According to HSE06 hybrid DFT, a Fe$_\text{Al}$ center in wurtzite aluminium nitride [P6$_3$mc, hexagonal] (charge +1, spin 2, about C3v symmetry, nucleus: Fe with 4 N at 1.89 to 1.91 Å, part of the defect and with the most spin) (remark: transition-metal guests' couplings missed their lab check; the orbital term is left out, and may be large) has a ⁵⁷Fe isotropic HFC constant of -13.0 MHz and an anisotropic ⁵⁷Fe hyperfine coupling constant b (A∥ = a + 2b) of -2.87 MHz.

According to HSE06 hybrid DFT, a Fe$_\text{Si}$ center in 3C-carborundum (3C polytype, charge +2, spin 1, about Td symmetry, nucleus: Fe with 4 C at 1.91 Å, part of the defect and with the most spin) (remark: transition-metal guests' couplings missed their lab check; may be spin-contaminated; the orbital term is left out, and may be large) has a ⁵⁷Fe isotropic HFC constant of -7.30 MHz and an anisotropic ⁵⁷Fe hyperfine coupling constant b (A∥ = a + 2b) of 0.00 MHz.

At the r²SCAN on HSE06 geometries level, the Cl$_\text{O}$-Fe$_\text{Ga}$ complex in monoclinic gallia (charge +1, spin 5/2, on the O site with 3 Ga at a mean 1.91 Å and the Ga site with 6 O at a mean 2.00 Å, about C1 symmetry, nucleus: Fe with 5 O at 1.93 to 2.13 Å and 1 Cl at 2.40 Å, part of the defect and with the most spin) (remark: transition-metal guests' couplings missed their lab check; the orbital term is left out, and may be large) shows a ⁵⁷Fe isotropic HFC constant of -16.1 MHz and an anisotropic ⁵⁷Fe hyperfine coupling constant b (A∥ = a + 2b) of -0.10 MHz.

According to PBEsol on HSE06 geometries, a Fe$_\text{Ge}$ center in germanium-I (at the measured lattice, charge -2, spin 2, about D2d symmetry, nucleus: Fe with 4 Ge at 2.40 Å, part of the defect and with the most spin) (remark: transition-metal guests' couplings missed their lab check; another electronic state than HSE06's; the orbital term is left out, and may be large) has a ⁵⁷Fe isotropic HFC constant of -3.99 MHz and an anisotropic ⁵⁷Fe hyperfine coupling constant b (A∥ = a + 2b) of 3.69 MHz.